First-principles data

Within r2SCAN+rVV10, a neutral Cl vacancy defect (1-fold site) in Cs2TlCl5 (No. 107) (32-atom cell) is found to have a total spin magnetic moment of the cell of 1 μB and a maximum local spin moment of 0.242 μB.
Within r2SCAN+SOC, Lu incorporated on the Ba sublattice (next to 12 Ba) in Ba3Sr (No. 187) (1 in 27) is found to have a DOS within ~0.4 eV of E_F of 1.678 states/eV per atom.
Hf2Ta2CN3 (11-20) (No. 164) (7.7 Å film) was studied in HISS, where its electron work function equals 4.3 eV.
Within BLYP, NbNiAs (Pnma) is found to have a DOS within ~0.4 eV of E_F of 0.434 states/eV per atom.